With PBEsol on HSE06 geometries, we obtain for a substitutional Ga atom paired with the Fe interstitial in Si-I (charge +1, spin 2, about Cs symmetry, nucleus: Fe with 1 Ga at 2.43 Å and 9 Si at 2.46 to 2.89 Å, part of the defect and with the most spin) an atomic spin population (Voronoi partitioning) of 2.368 electrons.